{"formula": "step in which adsorbed MoOCl4 and adsorbed Al react to give adsorbed MoOCl3 and adsorbed AlCl on Mo(321)", "xc": "harmonic transition-state theory on r2SCAN+rVV10//rev-vdW-DF2", "remark": "the same calculation in rev-vdW-DF2 missed its lab check on barriers; the path may rise further; only an estimate, as no saddle converged; further bonds break past the saddle", "log10 of the forward rate constant in s⁻¹ (200 °C, per site at unit coverages)": 9.4, "log10 of the forward rate constant in s⁻¹ (300 °C, per site at unit coverages)": 9.9, "log10 of the forward rate constant in s⁻¹ (400 °C, per site at unit coverages)": 10.3, "log10 of the backward rate constant in s⁻¹ (300 °C, per site at unit coverages)": -1.6}
{"formula": "reaction Ru(cymene)(chd)* → Ru(cyclo[CH2CHCHCHCHCH])(cymene)* + H* on Ru(0001) precovered with 0.6 cymene per nm²", "case": "1.59 nm² cell, chd: 1,3-cyclohexadiene, cymene: p-cymene", "xc": "harmonic transition-state theory on RPBE//rev-vdW-DF2", "remark": "may be too fast, as any rise to the separated fragments isn't counted; the reactant is unbound in this method, so this means little", "log10 of the forward rate constant in s⁻¹ (200 °C)": 13.0, "log10 of the forward rate constant in s⁻¹ (300 °C)": 13.1, "log10 of the forward rate constant in s⁻¹ (400 °C)": 13.1}
{"formula": "CH2CH(O)CHCH* → CH2CH(O)CHC* + H* on Ir(111)", "xc": "harmonic transition-state theory on optB88-vdW//rev-vdW-DF2", "remark": "the same calculation in rev-vdW-DF2 missed its lab check on barriers", "log10 of the forward rate constant in s⁻¹ (200 °C)": 11.7, "log10 of the forward rate constant in s⁻¹ (300 °C)": 11.9, "log10 of the forward rate constant in s⁻¹ (400 °C)": 12.1, "log10 of the backward rate constant in s⁻¹ (300 °C, per site at unit coverages)": 8.0}
{"formula": "step in which adsorbed CH2CHCH2 and adsorbed O react to give adsorbed CH2CCH2 and adsorbed OH on Cu(111)", "xc": "harmonic transition-state theory on RPBE//rev-vdW-DF2", "log10 of the forward rate constant in s⁻¹ (200 °C, per site at unit coverages)": 1.9, "log10 of the forward rate constant in s⁻¹ (300 °C, per site at unit coverages)": 3.8, "log10 of the forward rate constant in s⁻¹ (400 °C, per site at unit coverages)": 5.2, "log10 of the backward rate constant in s⁻¹ (300 °C, per site at unit coverages)": 7.6}